Calculated properties

Compound, Space group, Method, Remark, Heat of formation [eV atom⁻¹]
WMoS2Te2, "Pm, monoclinic", r2SCAN+rVV10, doubtful: it includes the strain energy of another functional's geometry, -0.54
SrHOBr, "C2/m, monoclinic", MS1, doubtful: it includes the strain energy of another functional's geometry, -2.12
La2PtPd2, "Immm, orthorhombic", HSE06, doubtful: it includes the strain energy of another functional's geometry, -1.06
Cs2TlMnCl6, Fm-3m, PBEsol, -, -1.48
Te2Se, R3m, MACE-MPA-0+D3(BJ) (machine-learned potential), -, 0.02
Mg4SiGeSe8, "F-43m, cubic", r²SCAN, -, -0.91
W2B3, "Imm2, orthorhombic", vdW-DF2, doubtful: it includes the strain energy of another functional's geometry, -0.13
Li4Ge2S3O3, P1, SevenNet-l3i5+D3(BJ) (machine-learned potential), doubtful: it includes the strain energy of another functional's geometry, -1.38
Zr5GaSn2, "I4/mcm, tetragonal", HSE06, doubtful: it includes the strain energy of another functional's geometry, -0.66
layered perovskite SRO214, -, SevenNet-l3i5 (machine-learned potential), -, -2.08
La2Ni3PtSi2Ge2, "I2_12_12_1, orthorhombic", LDA, doubtful: it includes the strain energy of another functional's geometry, -0.85
Rh3Ni4, "I4/mmm, tetragonal", LDA, doubtful: it includes the strain energy of another functional's geometry, 0.10